Calculated properties

Formula	Symmetry	Case	Method	Mean density of states in a window of roughly ±0.2 eV centred on E_F [states/eV per atom]	DOS spin polarization near E_F [%]	Maximum site-projected spin moment [μB]
GdRuNiSi₂	I4̄m2	uniaxial strain ε = +0.75% along [001]	r²SCAN	0.434	4.91	6.836